{"formula": "Sr2OsH6", "sg": "Fm-3m", "xc": "DFT-PBE", "formation enthalpy [eV/atom]": -0.57}